Computed values

## 4H-silicon carbide in P6₃mc, No. 186, arsenic atom occupying a silicon lattice site next to a vanadium atom occupying a silicon lattice site, 4H polytype, charge 0, spin 1, on the hexagonal site of Si and the quasi-cubic site of Si, about Cs symmetry, nucleus: V with 4 C at 2.01 to 2.07 Å, part of the defect and with the most spin
HSE06 hybrid DFT results
remark: transition-metal guests' couplings missed their lab check; the orbital term is left out, and may be large
isotropic ⁵¹V hyperfine coupling a: -71.9 MHz
axial ⁵¹V hyperfine coupling b (A∥ = a + 2b): 14.9 MHz